DFT results

Calculations on the reaction O-H* + Ru(tmm)(CO)3 → O-Ru(CO)3(tmm·H)* (Ru(tmm)(CO)3 = tricarbonyl(trimethylenemethane)ruthenium) at a full inhibitor layer of acetylacetone (enol) (bound by Hacac + OH* → C5H7O2* + H2O; 3.3 per nm²), less one molecule per cell, on amorphous HfO₂ film surface with an areal OH density of 6.7/nm² (at a gas pressure of 10 Pa, in a 1.19 nm² simulation cell) with transition-state theory on optB88-vdW//r2SCAN+rVV10 (remark: not checked against measurements; a higher saddle may lie on the way; an unconfirmed saddle; one patch of a glass that a learned potential made; with estimated vibrations) yield a log10 of the forward rate constant from the adsorbed state (s⁻¹) at 250 °C of -5.3. Calculations on the reaction Mo(CO)6 → Mo(CO)5* + CO at a full inhibitor layer of butyltrihydroxysilane (bound by Si(nBu)(OH)3 + H* → SiC4H11O2* + H2O; 2.8 per nm²), less one molecule per cell, on amorphous SiO₂ film surface with an areal OH density of 4.1/nm² (at a gas pressure of 10 Pa, in a 1.45 nm² simulation cell) with transition-state theory on ωB97M-V//r2SCAN+rVV10 (remark: not checked against measurements; an unconfirmed saddle; one patch of a glass that a learned potential made; the slab has a lower form; with estimated vibrations) yield a log10 of the forward rate constant from the adsorbed state (s⁻¹) at 250 °C of -0.7. Calculations on the reaction PhPO3H2 → C6H6O3P* + H* (by C-H scission; PhPO3H2 = phenylphosphonic acid) on clean Ru(0001) (at a gas pressure of 10 Pa, in a 1.01 nm² simulation cell) with transition-state theory on rev-vdW-DF2//r2SCAN+rVV10 (remark: this method missed its lab check on sticking probabilities; with estimated vibrations) yield a log10 of the forward rate constant from the adsorbed state (s⁻¹) at 250 °C of 6.2. With transition-state theory on optB88-vdW//r2SCAN+rVV10, we obtain for the reaction Ru(tmm)(CO)3 → Ru(tmm)(CO)2* + CO (Ru(tmm)(CO)3 = tricarbonyl(trimethylenemethane)ruthenium) at a full inhibitor layer of methanesulfonic acid (bound by MeSO3H + NH2* → CH3SO3* + NH3; 3.4 per nm²) on amorphous Si₃N₄ surface with 4.3 NH₂ nm⁻² and 4.3 NH nm⁻² (at a gas pressure of 10 Pa, in a 1.16 nm² simulation cell) (remark: not checked against measurements; from a constrained structure, not a true saddle; its edge-sharing tetrahedra may be unusually reactive; one patch of a glass that a learned potential made; the slab has a lower form; with estimated vibrations) a log10 of the forward rate constant from the adsorbed state (s⁻¹) at 250 °C of -24.7. With transition-state theory on rev-vdW-DF2//r2SCAN+rVV10, we obtain for the reaction [C5H7O2]* + MoO2Cl2 → Cl* + [C5H7O2]MoO2Cl* at a full inhibitor layer of acetylacetone (enol) (bound by Hacac + OH* → C5H7O2* + H2O; 3.6 per nm²), less one molecule per cell, on amorphous Al2O3 with 7.2 OH per nm² (1.11 nm² cell, gas at 10 Pa) (remark: not checked against measurements; a surface atom is drawn up, over an unknown barrier; from a constrained structure, not a true saddle; one patch of a glass that a learned potential made; the slab has a lower form; the top may be a constrained point on the way into the layer; with estimated vibrations) a log10 of the forward rate constant from the adsorbed state (s⁻¹) at 400 °C of 7.3. With transition-state theory on optB88-vdW//r2SCAN+rVV10, we obtain for the reaction Hf(NMe2)4 → Hf(NMe2)3* + NMe2* (Hf(NMe2)4 = tetrakis(dimethylamido)hafnium) at a full inhibitor layer of butanethiol (bound by BuSH → C4H9S* + ½ H2; 6.1 per nm²), less one molecule per cell, on clean Co(0001) (at a gas pressure of 10 Pa, in a 1.47 nm² simulation cell) (remark: not checked against measurements; a structure isn't fully relaxed; a surface atom is drawn up, over an unknown barrier; from a constrained structure, not a true saddle; with estimated vibrations) a log10 of the forward rate constant from the adsorbed state (s⁻¹) at 250 °C of -35.4. Calculations on the reaction [C5H4N]* + Hf(MeCp)2Me(OMe) → Me* + [C5H4N]Hf(MeCp)2(OMe)* (Hf(MeCp)2Me(OMe) = methoxo(methyl)bis(methylcyclopentadienyl)hafnium) at a full inhibitor layer of pyridine (bound by pyridine → C5H4N* + ½ H2; 4.7 per nm²) on clean W(110) (at a gas pressure of 10 Pa, in a 1.48 nm² simulation cell) with transition-state theory on rev-vdW-DF2//r2SCAN+rVV10 (remark: not checked against measurements; from a constrained structure, not a true saddle; with estimated vibrations) yield a log10 of the forward rate constant from the adsorbed state (s⁻¹) at 250 °C of -28.9. With transition-state theory on rev-vdW-DF2//r2SCAN+rVV10, we obtain for the reaction MoCl5 → MoCl4* + Cl* at a full inhibitor layer of ethanol (bound by EtOH → C2H5O* + ½ H2; 6.7 per nm²), less one molecule per cell, on bare TiN(100) (1.78 nm² cell, gas at 10 Pa) (remark: not checked against measurements; from a constrained structure, not a true saddle; with estimated vibrations) a log10 of the forward rate constant from the adsorbed state (s⁻¹) at 400 °C of 8.5.